crystal & symmetry & functional & remark & result & observed \\
\hline
MgSc₂Hf₃N₆ & C2/m, monoclinic & DFT (r2SCAN) & - & interband ε2 (0.5 eV) 4.5; interband ε2 (0.75 eV) 12; interband ε2 (1 eV) 3.6; interband ε2 (1.25 eV) 2.4; interband ε2 (1.5 eV) 1.3; interband ε2 (2 eV) 0.52 & - \\
VW & Pm3̄m, cubic & DFT (r2SCAN) & - & mean Bader basin volume (V) 10.1 Å³; mean Bader basin volume (W) 18.7 Å³ & - \\
HfTi₂B₆ & P6/mmm, hexagonal & DFT (r2SCAN) & - & quadrupole coupling size (Ti) 14.6 MHz; highest NQR line (Ti) 3.12 MHz; field gradient Vzz (B) -0.32 ×10²¹ V/m²; field gradient's asymmetry (B) 0.54; quadrupole coupling size (B) 0.312 MHz; highest NQR line (B) 0.164 MHz & - \\
Ba₂Au₂Ge & C2/m, monoclinic & DFT (r2SCAN) & - & mean Bader charge (Ba) 1.30 e; mean Bader charge (Au) -1.00 e; mean Bader charge (Ge) -0.59 e & - \\
Hf₂Co₃Si₄ & Cmce, orthorhombic & DFT (r2SCAN) & - & electrons per atom (filled shells, Hf 5d) 3.3; band centre from the Fermi level (filled shells, Hf 5d) -3.13 eV; electrons per atom (filled shells, Co 3d) 8.0; band centre from the Fermi level (filled shells, Co 3d) -2.10 eV; electrons per atom (filled shells, Si 3p) 2.9; band centre from the Fermi level (filled shells, Si 3p) -4.39 eV & - \\
La₆Ni₂Cu & Immm, orthorhombic & DFT (r2SCAN) & - & states at the Fermi level 0.91 per eV per atom & - \\
Ba₂V₂TeO₁₀ & Pbca, orthorhombic & DFT (r2SCAN) & - & quadrupole coupling size (V) 5.12 MHz; highest NQR line (V) 1.02 MHz; field gradient Vzz (Te) -14.9 ×10²¹ V/m²; field gradient's asymmetry (Te) 0.35 & - \\
PrNi₂Bi₂ & P4/nmm, tetragonal & DFT (r2SCAN) & - & states at the Fermi level per eV per atom of its element (Pr 5d) 0.48; states at the Fermi level per eV per atom of its element (Ni 3d) 0.48; states at the Fermi level per eV per atom of its element (Bi 6s) 0.027; states at the Fermi level per eV per atom of its element (Bi 6p) 0.26 & - \\
C10H8N2S2 & P21/c & r²SCAN+rVV10 & - & distance to the next valence band 0.00 eV & - \\
La₂Ru₂CP₂ & C2/m, monoclinic & DFT (r2SCAN) & metallic, and in good metals electrons carry most of the heat & bulk over shear modulus 2.01; longitudinal sound speed 5.45 km/s; transverse sound speed 2.98 km/s; mean sound speed 3.32 km/s; Debye temperature 374 K; minimum lattice thermal conductivity 0.91 W/(m K) & - \\
LaMnO3 & Pm-3m & r²SCAN+U & - & net magnetic moment 0.80 μB per atom & - \\
rock-salt RbF & Fm-3m & DFT (r2SCAN) & - & bulk over shear modulus 2.15; longitudinal sound speed 3.56 km/s; transverse sound speed 1.91 km/s; mean sound speed 2.13 km/s; Debye temperature 225 K; minimum lattice thermal conductivity 0.52 W/(m K) & longitudinal speed of sound = 3.416 km/s (rock salt, 295 K, Hill average of single-crystal constants, ultrasonic pulse), transverse speed of sound = 1.828 km/s (rock salt, 295 K, Hill average of single-crystal constants, ultrasonic pulse), Debye temperature = 215.1 K (rock salt, single crystal, 295 K, from elastic constants, Hill average of room-temperature elastic constants, ultrasonic pulse) \\